DFT results

compound  case  method  Si-Ge distance at the transition state (a bond that the reaction forms, shorter of two) [Å]  Si-Ge distance at the transition state (a bond that the reaction forms, longer of two) [Å]  Si-Si distance at the transition state (a bond that the reaction breaks) [Å]  lower bound on the transition state's imaginary frequency [cm-1]
clean Ge(001)-(2×1) surface  reaction Si4H10(g) → Si2H5* + Si2H5* (dissociative adsorption; the two halves go to facing atoms of two dimer rows) at whichever two nearby dimer atoms give the lowest path (bare Ge and bare Ge), surface cell area 2.56 nm²  r²SCAN+rVV10  2.70  2.70  2.60  217